Formula  Theory  Result
interface between Rh (111) and BaO-terminated cubic perovskite-type BaTiO3 (001)  r²SCAN+rVV10 with HSE06 band edges  Schottky barrier Φn 2.33 eV
Ir(001) on LaOCl(001) (matlockite structure)  r²SCAN+rVV10 with HSE06 band edges  Schottky barrier Φn 2.29 eV
R-3m NaErS2(10-14) on F-43m VFeSb(110)  r²SCAN+rVV10  ideal work of separation 0.86 J/m2; minimum atom–atom distance between film and substrate 2.37 angstrom; interface dipole -0.92 eV
Pb(111) on Sr-ended SrVO3(001) (cubic perovskite structure)  r²SCAN+rVV10  ideal work of separation 0.62 J/m2; work of adhesion (capped at twice the metal surface energy) 0.62 J/m2; Young contact angle θY 71 °